DFT results

CuFeO(AsO₄) (Pnma, No. 62) was studied in a test of r²SCAN's magnetic order (no splitting calculated) (remark: not an altermagnet), where its average altermagnetic spin splitting (HSE06) equals 0.000 eV.
Within DFT-HSE06, Ni2MoO5 (I41/amd) is found to have an average altermagnetic spin splitting (HSE06) of 0.040 eV.
Within a test of r²SCAN+U's magnetic order (no splitting calculated), Ni2O3 (Fddd) (remark: not an altermagnet) is found to have an average altermagnetic spin splitting (HSE06) of 0.000 eV.
lithium vanadium oxide (LiV₃O₄) (P4₁22, No. 91) was studied in a test of r²SCAN+U's magnetic order (no splitting calculated), where its average altermagnetic spin splitting (HSE06) equals 0.000 eV.
Within a test of r²SCAN's magnetic order (no splitting calculated), Gd3In5O12 (Ia-3d) (remark: not an altermagnet, but too close in energy to one to be ranked) is found to have an average altermagnetic spin splitting (HSE06) of 0.000 eV.
Within a test of r²SCAN's magnetic order (no splitting calculated), CrVOI₂ (P4₂/mmc, No. 131) (remark: not an altermagnet, but too close in energy to one to be ranked) is found to have an average altermagnetic spin splitting (HSE06) of 0.000 eV.
Within DFT-HSE06, bismuth molybdenum oxide (BiMoO₃) (R3c, No. 161) is found to have an average altermagnetic spin splitting (HSE06) of 0.034 eV.
Within a test of r²SCAN+U's magnetic order (no splitting calculated), manganese titanium oxide (Mn₂TiO₅) (Cc, No. 9) (remark: not an altermagnet) is found to have an average altermagnetic spin splitting (HSE06) of 0.000 eV.
Within a test of r²SCAN+U's magnetic order (no splitting calculated), iron titanium oxide (FeTi₂O₆) (P4₂/mnm, No. 136) (remark: not an altermagnet) is found to have an average altermagnetic spin splitting (HSE06) of 0.000 eV.
CrXeF₆ (P2₁/c, No. 14) was studied in a test of r²SCAN+rVV10's magnetic order (no splitting calculated), where its average altermagnetic spin splitting (HSE06) equals 0.000 eV.
iron vanadium sulfide (Fe₃VS₄) (Cc, No. 9) was studied in DFT-HSE06, where its average altermagnetic spin splitting (HSE06) equals 0.046 eV.
Within a study of an altermagnet's splitting in HSE06 (with r²SCAN's k-mesh correction), KCu2H3S2O10 (C2/m) (remark: from a coarse k-mesh) is found to have an average altermagnetic spin splitting (HSE06) of 0.039 eV.
Within DFT-HSE06, Na2CuCoF6 (P21/c) is found to have an average altermagnetic spin splitting (HSE06) of 0.017 eV.
Within a test of r²SCAN+rVV10's magnetic order (no splitting calculated), Pr6CoBr10 (P-1) is found to have an average altermagnetic spin splitting (HSE06) of 0.000 eV.
Within a test of r²SCAN+U's magnetic order (no splitting calculated), spinel LiCr₂O₄ (remark: not an altermagnet) is found to have an average altermagnetic spin splitting (HSE06) of 0.000 eV.
Within DFT-HSE06, NaMnMoO₄F (C2/c, No. 15) is found to have an average altermagnetic spin splitting (HSE06) of 0.091 eV.
Within a test of r²SCAN+U's magnetic order (no splitting calculated), MnOF (Pmn21) (remark: not an altermagnet) is found to have an average altermagnetic spin splitting (HSE06) of 0.000 eV.
Within a test of r²SCAN+U's magnetic order (no splitting calculated), spinel Cu₂GeO₄ (I4₁/amd, No. 141) (remark: not an altermagnet) is found to have an average altermagnetic spin splitting (HSE06) of 0.000 eV.
nickel(II) oxide (NiO) (P6₃/mmc, No. 194) was studied in DFT-HSE06, where its average altermagnetic spin splitting (HSE06) equals 0.105 eV.
aluminum ruthenium oxide (AlRuO₄) (P4̄2₁m, No. 113) was studied in a test of r²SCAN's magnetic order (no splitting calculated) (remark: not an altermagnet), where its average altermagnetic spin splitting (HSE06) equals 0.000 eV.
Fe₂GeO₅ (I4₁/amd, No. 141) was studied in DFT-HSE06, where its average altermagnetic spin splitting (HSE06) equals 0.107 eV.
Within a study of an altermagnet's splitting in HSE06 (with r²SCAN's k-mesh correction), copper indium oxide (Cu₂In₂O₅) (Pna2₁, No. 33) (remark: from a coarse k-mesh) is found to have an average altermagnetic spin splitting (HSE06) of 0.004 eV.
SrCa₂LaMnFeNb₂O₁₂ (Cc, No. 9) was studied in DFT-HSE06, where its average altermagnetic spin splitting (HSE06) equals 0.148 eV.
CoSO4 (Pnma) was studied in a study of an altermagnet's splitting in HSE06 (with r²SCAN's k-mesh correction) (remark: from a coarse k-mesh), where its average altermagnetic spin splitting (HSE06) equals 0.014 eV.